amorphous InGaZnO4 of low density (5.24 g/cm³), O atom (of a hydroxyl; neighbours Zn at 2.03 Å (which has 4 O), Zn at 2.08 Å (4 O), Zn at 2.10 Å (4 O); H at 0.966 Å; 0.97 Å from the defect) at interstitial H (charge +1; as a hydroxyl; nearest metals Zn at 2.7 Å, Zn at 2.7 Å, Zn at 2.7 Å, Zn at 3.5 Å and In at 3.8 Å)
functional: LAK ΔSCF on r2SCAN geometries
remark: a learned potential made the glass; without the cell's charged background, about 0.2 eV higher per unit of positive charge
O 1s binding energy relative to the average for oxygen in the defect-free film: 1.97 eV